Calculated properties

Within r²SCAN, the (110) surface of MnCu3 in Pm-3m (ending in half a plane of Cu over MnCu) is found to have a scalar surface stress ½ Tr f (positive if tensile) of 1.5 N/m.
Within r2SCAN+rVV10, the (101) surface of Nd2Te3 in Pnma (ending in Te over Te and Te) (remark: 4f levels left out) is found to have a scalar surface stress ½ Tr f (positive if tensile) of 0.7 N/m.
A (10-11)-oriented surface of Rh2AuSn4 in R-3m, no. 166 (outermost layer Sn, subsurface Sn and Rh) was studied in r²SCAN, where its scalar surface stress ½ Tr f (positive if tensile) equals 0.0 N/m.
A (10-10)-oriented surface of BaPd5 in P6/mmm, no. 191 (outermost layer half a plane of BaPd, subsurface Pd) was studied in r²SCAN, where its scalar surface stress ½ Tr f (positive if tensile) equals 1.1 N/m.
A (130)-oriented surface of Ti3GaN in Cmcm, no. 63 (outermost layer Ga, subsurface 3 Ti) was studied in r²SCAN, where its scalar surface stress ½ Tr f (positive if tensile) equals 2.1 N/m.
Within r2SCAN+rVV10, a (001)-oriented surface of Tl2Se3 in C2/c, no. 15 (outermost layer half a plane of Se, subsurface Se and Tl) is found to have a scalar surface stress ½ Tr f (positive if tensile) of 0.2 N/m.
A (01-1)-oriented surface of Na2Ni(SeO4)2·2H2O in P-1, no. 2 (outermost layer Na, subsurface H) was studied in r2SCAN+U, where its scalar surface stress ½ Tr f (positive if tensile) equals -0.3 N/m.
The (100) surface of Ag4OF2 in C2/m (ending in half a plane of F over 2 Ag) was studied in r²SCAN, where its scalar surface stress ½ Tr f (positive if tensile) equals -0.6 N/m.